DFT results

- RbTlSe in Pnma: r2SCAN+rVV10 bulk modulus K 17 GPa